Calculations on C10H11NO2 in P21 with r²SCAN+rVV10 yield an energy above hull of 206 meV/atom, a cohesive energy of 4.90 eV/atom and a density of 1.42 g/cm³.
Calculations on Ni12Pt2Ge7 in P-6 with r²SCAN yield a resistivity times mean free path along worst axis of 19.3 ×10⁻¹⁶ Ω m².
With r²SCAN, we obtain for SrTm2O4 in Pnma an elastic constant (C44) of 80.7 GPa, an elastic constant (C55) of 70.0 GPa and an elastic constant (C66) of 67.9 GPa.
Calculations on Rb2PaPu2Se6 in C2/m with r²SCAN+rVV10 yield a nearest neighbours (Pa–Se) of 2.87 Å, a nearest neighbours (Pu–Se) of 2.93 Å and a nearest neighbours (Rb–Se) of 3.45 Å.
With r²SCAN, we obtain for LiNbO2F2 in P2_1/c a mean Bader charge (Li) of 0.92 e, a mean Bader charge (Nb) of 2.95 e, a mean Bader charge (O) of -1.16 e and a mean Bader charge (F) of -0.78 e.
Calculations on Mg3NbPt4 in P4/mmm with r²SCAN yield a colour CIELAB (L*) of 83, a colour CIELAB (a*) of -1, a colour CIELAB (b*) of 5 and a colour CIELAB (C*) of 5.
With r²SCAN, we obtain for Zr2VS4 in C2/m a largest spin moment within a sphere of 2.04 μB.
With r²SCAN, we obtain for CaPd2Al10 in Cmcm a unscreened plasma energy of free electrons of 3.84 eV, a least unscreened plasma energy over polarisations of 2.71 eV, a lowest plasmon of 15.86 eV, a plasmonic quality −ε1/ε2 at 633 nm of 0.48, a sunlight absorbed by an opaque piece of 29 % and a daylight through a 10 nm film of 13 %.